PBEsol gives hexagonal La$_3$Ag$_2$NiSn$_3$ (space group #189) a bulk modulus of 75 GPa.
r²SCAN+SOC gives rhombohedral ordered Ba$_{0.5}$Sr$_{0.5}$Cd (space group #160) a formation energy from the elements of -0.27 eV per atom.